First-principles data

RPBE run on (112) AlZn₂Ag₂ surface in C2/c finished: E_ads(O) from RPBE = -0.24 eV, RPBE-calculated adsorption energy E_ads for CO = -0.22 eV, ΔE_O* − ΔE_CO* from RPBE = -0.02 eV
r2SCAN+rVV10 run on Ca5Nb4O15 in P-3m1, (10-13) surface finished: VBM depth below vacuum = 6.05 eV
the study of adsorption in HSE06+D4 (starting from r2SCAN's structures) run on AlB2-type NbB2 in P6/mmm, (10-11) surface finished: energy change on hydrogen adsorption using the HSE06 hybrid functional with Grimme's D4 dispersion = -0.36 eV
DFT-r2SCAN run on ZrNb2Al4 in I4/mmm finished: net spin moment = 0.00 μ_B/atom
DFT-r2SCAN run on NbHf₇Mg₁₆O₃₂ in C2/m finished: bulk modulus K = 144 GPa
DFT-r2SCAN run on ZrCs₂As₂ in Ibam finished: mass density = 4.13 g/cm3, energy above the convex hull of competing phases = -36 meV atom⁻¹, cohesion energy = 3.45 eV per atom
DFT-r2SCAN run on (112) CuZr₄Ge surface in P4/mcc finished: surface energy = 1.81 J m-2
DFT-r2SCAN run on CaAlSiO4F in C2/c finished: mass density = 3.44 g/cm3, energy above the convex hull of competing phases = -1 meV atom⁻¹, cohesion energy = 6.26 eV per atom
RPBE run on LuMnRu in Imma, (101) surface (remark: on (101)) finished: activation barrier Ea for dissociating gaseous CO on the surface, calculated with the RPBE functional = 0.00 eV
DFT-r2SCAN run on (112) AlFe₃Mn₄ surface in Pmmm finished: work function φ = 4.64 eV
r2SCAN+rVV10, without spin-orbit coupling, at 300 K run on MgCN2 in R-3m finished: DOS effective mass of electrons mde = 2.25 m_e, DOS effective mass md* for holes = 3.16 m_e
r2SCAN+rVV10 run on Ag3Ge5P6 in I-43m finished: computed energy gap = 0.65 eV [observed: band gap = 0.76 eV (single crystal, p-type)]
DFT-r2SCAN run on RhVAs in Pnma finished: average volume per atom = 14.7 Å3/atom
fully quasi-harmonic phonons in HSE06 (with r2SCAN's k-mesh correction) run on ordered In₀.₇₅Al₀.₂₅P in I-42m finished: HSE06 fully quasi-harmonic mean linear CTE at 300 K = 4.4 ppm/K
r2SCAN+U run on V₄MgO₈ in P-1 finished: computed energy gap = 0.90 eV
DFT-r2SCAN run on (11-1) Hf₆Sr₂₄O₃₅S surface in P1 finished: surface energy = 0.93 J m-2